DFT results

* bare W(110) surface, MoCl5 adsorbed on a full inhibitor layer of octylphosphonic acid (bound by OctPO3H2 → PC8H18O3* + ½ H2; 5.4 per nm²), simulation cell cross-section 1.48 nm²: transition-state theory on r2SCAN+rVV10 (remark: not checked against measurements; each molecule is taken to wait as the bound ion; the adsorbed precursor is ionized, so this holds only at about one per cell; with estimated vibrations) molecular desorption activation energy from the local Arrhenius slope at 400 °C 1.56 eV, log10 of the prefactor of molecular desorption in s⁻¹ at 400 °C 16.8, log10 of the rate constant for non-dissociative desorption in s⁻¹ at 250 °C 1.8, log10 of the rate constant for non-dissociative desorption in s⁻¹ at 400 °C 5.2, log10 of the rate constant for non-dissociative desorption in s⁻¹ at 550 °C 7.3
* NiAl (110), bare, MoCl5 adsorbed on a full inhibitor layer of butanethiol (bound by BuSH → C4H9S* + ½ H2; 6.5 per nm²), less one molecule per cell,, simulation cell cross-section 0.92 nm²: transition-state theory on rev-vdW-DF2//r2SCAN+rVV10 (remark: not checked against measurements; each molecule is taken to wait as the bound ion; the adsorbed precursor is ionized, so this holds only at about one per cell; the reference layer relaxed to a lower form; with estimated vibrations) molecular desorption activation energy from the local Arrhenius slope at 400 °C 1.18 eV, log10 of the rate constant for non-dissociative desorption in s⁻¹ at 250 °C 5.5, log10 of the rate constant for non-dissociative desorption in s⁻¹ at 400 °C 8.0, log10 of the rate constant for non-dissociative desorption in s⁻¹ at 550 °C 9.6
* bare Ru(0001) surface, bis(cyclopentadienyl)cobalt adsorbed on a full inhibitor layer of bis(dimethylamino)dimethylsilane (bound by SiMe2(NMe2)2 → SiC6H17N2* + ½ H2; 1.9 per nm²), less one molecule per cell,, simulation cell cross-section 1.57 nm²: transition-state theory on r2SCAN+rVV10 (remark: not checked against measurements; with estimated vibrations) molecular desorption activation energy from the local Arrhenius slope at 250 °C 1.47 eV, log10 of the prefactor of molecular desorption in s⁻¹ at 250 °C 17.8, log10 of the rate constant for non-dissociative desorption in s⁻¹ at 150 °C 0.2, log10 of the rate constant for non-dissociative desorption in s⁻¹ at 250 °C 3.6, log10 of the rate constant for non-dissociative desorption in s⁻¹ at 350 °C 5.9
* methylated amorphous SiO2 with 2.8 Si-CH3/nm² and 1.4 OH/nm² (model of SiOCH), Si(NCO)4 adsorbed, simulation cell cross-section 1.45 nm²: transition-state theory on r2SCAN+rVV10 (remark: not checked against measurements; one patch of a glass that a learned potential made; the slab may have a lower form) molecular desorption activation energy from the local Arrhenius slope at 250 °C 0.82 eV, log10 of the prefactor of molecular desorption in s⁻¹ at 250 °C 19.5, log10 of the rate constant for non-dissociative desorption in s⁻¹ at 150 °C 9.7, log10 of the rate constant for non-dissociative desorption in s⁻¹ at 250 °C 11.6, log10 of the rate constant for non-dissociative desorption in s⁻¹ at 350 °C 12.8
* TiN (100), bare, MoCl5 adsorbed on a full inhibitor layer of butylsilane (bound by SiH3(nBu) → SiC4H11* + ½ H2; 5.6 per nm²), less one molecule per cell,, simulation cell cross-section 1.78 nm²: transition-state theory on rev-vdW-DF2//r2SCAN+rVV10 (remark: not checked against measurements; the adsorbed precursor is ionized, so this holds only at about one per cell; with estimated vibrations) molecular desorption activation energy from the local Arrhenius slope at 400 °C 0.77 eV, log10 of the rate constant for non-dissociative desorption in s⁻¹ at 250 °C 9.4, log10 of the rate constant for non-dissociative desorption in s⁻¹ at 400 °C 11.1, log10 of the rate constant for non-dissociative desorption in s⁻¹ at 550 °C 12.1
* bare Cu(111) surface, bis(ethylcyclopentadienyl)ruthenium adsorbed on a full inhibitor layer of 1-hexene (bound by BuCHCH2 → C6H11* + ½ H2; 2.7 per nm²), simulation cell cross-section 1.48 nm²: transition-state theory on rev-vdW-DF2//r2SCAN+rVV10 (remark: not checked against measurements; with estimated vibrations) molecular desorption activation energy from the local Arrhenius slope at 250 °C 0.66 eV, log10 of the rate constant for non-dissociative desorption in s⁻¹ at 150 °C 10.4, log10 of the rate constant for non-dissociative desorption in s⁻¹ at 250 °C 11.9, log10 of the rate constant for non-dissociative desorption in s⁻¹ at 350 °C 12.9
* bare Rh(111) surface, tetrakis(dimethylamido)hafnium adsorbed, simulation cell cross-section 0.99 nm²: transition-state theory on rev-vdW-DF2//r2SCAN+rVV10 (remark: this method missed its lab check on desorption; crowded by its periodic images; its electronic state is in doubt; r2SCAN+rVV10's magnetism here may be an artefact) molecular desorption activation energy from the local Arrhenius slope at 250 °C 3.24 eV, log10 of the rate constant for non-dissociative desorption in s⁻¹ at 150 °C -15.0, log10 of the rate constant for non-dissociative desorption in s⁻¹ at 250 °C -7.6, log10 of the rate constant for non-dissociative desorption in s⁻¹ at 350 °C -2.6, log10 of the rate constant for non-dissociative desorption in s⁻¹ at 450 °C 1.0
* bare Ir(111) surface, bis(ethylcyclopentadienyl)ruthenium adsorbed on a full inhibitor layer of (dimethylamino)trimethylsilane (bound by SiMe3(NMe2) → SiC5H14N* + ½ H2; 1.9 per nm²), simulation cell cross-section 1.59 nm²: transition-state theory on r2SCAN+rVV10 (remark: not checked against measurements; with estimated vibrations) molecular desorption activation energy from the local Arrhenius slope at 250 °C 0.78 eV, log10 of the prefactor of molecular desorption in s⁻¹ at 250 °C 18.2, log10 of the rate constant for non-dissociative desorption in s⁻¹ at 150 °C 8.9, log10 of the rate constant for non-dissociative desorption in s⁻¹ at 250 °C 10.7, log10 of the rate constant for non-dissociative desorption in s⁻¹ at 350 °C 11.9